Simulation summary

LC-ωPBE-D3(BJ)/SMD//B3LYP-D4 predicts that the Si-Si cleavage reaction between F⁻(aq) and the Si(SiH3)(OH)2-SiH3 cluster model of silicon (2 extra explicit H2O, [etchant] = 1 M, associative pathway) (remark: this method missed its lab check) has an activation free energy at 25 °C (largest rise from the reactants or any earlier minimum) of 49.8 kJ mol⁻¹ and a log10(k_Eyring/s⁻¹) per bond at 25 °C with 1 mol/L etchant of 4.1.